Computed values

AlCrF₅ (space group Immm, no. 71) by r2SCAN+U => electron effective mass 2.30 m_e
RbNaAg₂Br₄ (space group I222, no. 23) by r2SCAN+rVV10 => electron effective mass 0.53 m_e
Sr₂RhO₅ (space group Pnma, no. 62) by r2SCAN => electron effective mass 5.80 m_e
C₁₅H₁₀Br₄N₂ (space group P1̄, no. 2) by r2SCAN+rVV10 => electron effective mass 25.00 m_e
C₁₂H₆O₄·2H₂O (space group P1̄, no. 2) by r2SCAN+rVV10 => electron effective mass 5.20 m_e
Rb3PbMg2F9 (space group P-3m1) by r2SCAN => electron effective mass 3.60 m_e
RbHf₂Br₉ (space group P2/c, no. 13) by r2SCAN+rVV10 => electron effective mass 3.00 m_e
W₂MoSe₄S₂ (space group P3m1, no. 156) by r2SCAN+rVV10 => electron effective mass 0.62 m_e
K₃LiAs₂O₇ (space group C222₁, no. 20) by r2SCAN => electron effective mass 0.55 m_e
Ca₂ZrO₄ (space group Pbam, no. 55) by r2SCAN => electron effective mass 1.00 m_e
In(SeH)Se (space group Pc, no. 7) by r2SCAN+rVV10 => electron effective mass 0.19 m_e
BaNiO₂ (space group Cmcm, no. 63) by r2SCAN+U => electron effective mass 1.70 m_e
Y₆AgGe₂S₁₄ (space group P1, no. 1) by r2SCAN => electron effective mass 16.00 m_e
CoFeAlS₄ (space group P4₁22, no. 91) by r2SCAN => electron effective mass 5.00 m_e
C₂₄H₃₀N₄O₆P₂ (space group P1̄, no. 2) by r2SCAN+rVV10 => electron effective mass 5.40 m_e
Rb₂Ga₂P₂S₉ (space group Pmn2₁, no. 31) by r2SCAN+rVV10 => electron effective mass 1.50 m_e